Calculated properties

compound  space group  case  functional  remark  formation energy [eV]
Na2Zn2O3  P21/c  neutral Zn vacancy, 28-atom cell, from the pure elements  DFT (PBEsol)  -  4.77
ordered Sc<sub>0.75</sub>In<sub>0.25</sub>N  Cmmm  neutral scandium-site vacancy (V<sub>Sc</sub>) (site 2 of 2), relative to the pure elements, supercell of 32 atoms  DFT (r2SCAN)  doubtful: it includes the strain energy of another functional's geometry  9.82
ordered Ga<sub>0.5</sub>Al<sub>0.5</sub>N  Cm  neutral gallium-site vacancy (V<sub>Ga</sub>) (site 2 of 3), relative to the pure elements, supercell of 36 atoms  DFT (r2SCAN)  doubtful: it includes the strain energy of another functional's geometry  7.43
vanadium disilicide  P3<sub>1</sub>12  neutral vanadium-site vacancy (v<sub>V</sub>), supercell of 27 atoms, under silicon-rich conditions  PET-OMat-S (machine-learned potential)  -  2.04
CGe<sub>3</sub>Si<sub>4</sub>  P-43m  neutral antisite carbon on the germanium sublattice (C<sub>Ge</sub>), relative to the pure elements, supercell of 32 atoms  SCAN  doubtful: it includes the strain energy of another functional's geometry  1.11
Ga6PAs3Sb2  Pmm2  neutral Ga vacancy (site 5 of 6), 24-atom cell, from the pure elements  SevenNet-l3i5+D3(BJ) (machine-learned potential)  -  1.84
ordered Ge<sub>0.5</sub>SiSn<sub>0.5</sub>C  P3m1  neutral germanium-site vacancy (V<sub>Ge</sub>) (site 1 of 2), relative to the pure elements, supercell of 48 atoms  PW91  doubtful: it includes the strain energy of another functional's geometry  -1.25
Cl<sub>3</sub>Cs<sub>2</sub>F<sub>3</sub>Tl<sub>2</sub>  R3m  neutral thallium-site vacancy (V<sub>Tl</sub>) (site 2 of 2), relative to the pure elements, supercell of 30 atoms  SevenNet-l3i5 (machine-learned potential)  -  2.75
SeTeV  P-6m2  neutral interstitial hydrogen (H<sub>i</sub>), relative to the pure elements, supercell of 24 atoms  PBE+D3(BJ)  -  -0.61
Al3In  I4/mmm  neutral In vacancy, 36-atom cell, In-rich  DFT (PBEsol)  doubtful: it includes the strain energy of another functional's geometry  0.63
F<sub>6</sub>LiPt  R-3  neutral lithium self-interstitial (Li<sub>i</sub>), relative to the pure elements, supercell of 32 atoms  LAK  doubtful: it includes the strain energy of another functional's geometry  -6.09
Hf<sub>3</sub>S<sub>2</sub>Se<sub>2</sub>Te<sub>2</sub>  -  neutral sulfur-site vacancy (V<sub>S</sub>) in a sheet, relative to the pure elements, supercell of 27 atoms  DFT (PBEsol)  -  3.57
romarchite (tin(II) oxide)  -  neutral oxygen-site vacancy (V<sub>O</sub>), supercell of 32 atoms, under oxygen-rich conditions  SevenNet-l3i5 (machine-learned potential)  doubtful: it includes the strain energy of another functional's geometry  3.50
In4PAs3  R3m  neutral In vacancy (site 3 of 4), 32-atom cell, from the pure elements  revTPSS  doubtful: it includes the strain energy of another functional's geometry  3.59
Al<sub>2</sub>C<sub>3</sub>Zr<sub>5</sub>  C2/m  neutral carbon-site vacancy (V<sub>C</sub>) (site 2 of 2), relative to the pure elements, supercell of 30 atoms  PET-OMat-S (machine-learned potential)  -  2.85
W3MoS8  P-6m2  neutral Mo vacancy, 48-atom cell, from the pure elements  PET-OMat-S+D3(BJ) (machine-learned potential)  -  6.64
tetragonal zirconium(IV) oxide  -  neutral oxygen-site vacancy (V<sub>O</sub>), supercell of 24 atoms, under zirconium-rich conditions  DFT (PBEsol)  -  0.70
Mg<sub>2</sub>O<sub>8</sub>Sn<sub>3</sub>  P6<sub>3</sub>mc  neutral magnesium-site vacancy (V<sub>Mg</sub>) (4-fold site), relative to the pure elements, supercell of 26 atoms  MACE-MPA-0 (machine-learned potential)  -  8.11
ordered MoSe<sub>0.5</sub>Te<sub>1.5</sub>  P3m1  neutral tellurium-site vacancy (V<sub>Te</sub>) (site 1 of 3), relative to the pure elements, supercell of 24 atoms  rVV10  -  2.46
AgBa<sub>2</sub>Cu<sub>2</sub>NaO<sub>4</sub>  P-1  neutral copper-site vacancy (V<sub>Cu</sub>) (8-fold site), relative to the pure elements, supercell of 30 atoms  SevenNet-0 (machine-learned potential)  -  0.79
MoN<sub>2</sub>Ta  P-3m1  neutral nitrogen-site vacancy (V<sub>N</sub>), relative to the pure elements, supercell of 36 atoms  BLYP  doubtful: it includes the strain energy of another functional's geometry  1.90
Ag<sub>5</sub>O<sub>6</sub>Pb<sub>2</sub>  P-31m  neutral antisite silver on the lead sublattice (Ag<sub>Pb</sub>), relative to the pure elements, supercell of 26 atoms  DFT (PBE)  -  2.95
C<sub>5</sub>Hf<sub>2</sub>Ta<sub>3</sub>  C2/m  neutral tantalum-site vacancy (V<sub>Ta</sub>) (site 2 of 2), relative to the pure elements, supercell of 30 atoms  PET-OMAD-S (machine-learned potential)  -  4.99
ordered Ni<sub>2</sub>Ge<sub>0.5</sub>Si<sub>0.5</sub>  Pmn2<sub>1</sub>  neutral antisite silicon on the nickel sublattice (Si<sub>Ni</sub>) (site 4 of 4), relative to the pure elements, supercell of 24 atoms  DFT (PBEsol)  -  1.53
AlAs<sub>3</sub>Ga<sub>2</sub>  P3m1  neutral gallium-site vacancy (V<sub>Ga</sub>) (site 1 of 2), relative to the pure elements, supercell of 24 atoms  DFT (PBE)  -  3.07
CuNi<sub>2</sub>O<sub>4</sub>  Fd-3m  neutral copper-site vacancy (V<sub>Cu</sub>), relative to the pure elements, supercell of 28 atoms  revTPSS  doubtful: it includes the strain energy of another functional's geometry  1.18
wurtzite lithium bromide  P6<sub>3</sub>mc  neutral bromine-site vacancy (V<sub>Br</sub>), supercell of 36 atoms, under lithium-rich conditions  DFT (r2SCAN)  -  0.95
C<sub>2</sub>NbSi  P6<sub>3</sub>mc  neutral silicon-site vacancy (V<sub>Si</sub>), relative to the pure elements, supercell of 32 atoms  DFT (PBE)  -  4.03
δ-MoN  P63mc  neutral N vacancy (site 2 of 2), 32-atom cell, N-rich  SevenNet-l3i5 (machine-learned potential)  -  1.90
Zr2S3Se  P3m1  neutral S vacancy (site 2 of 3), 24-atom cell, from the pure elements  SevenNet-0+D3(BJ) (machine-learned potential)  -  2.96
Al<sub>4</sub>CoNiRu<sub>2</sub>  R-3m  neutral aluminum-site vacancy (V<sub>Al</sub>) (8-fold site), relative to the pure elements, supercell of 32 atoms  MACE-MPA-0 (machine-learned potential)  -  3.22
ordered Zr<sub>0.5</sub>Ti<sub>0.5</sub>N  R-3m  neutral titanium-site vacancy (V<sub>Ti</sub>), relative to the pure elements, supercell of 32 atoms  DFT (PBE)  doubtful: it includes the strain energy of another functional's geometry  3.50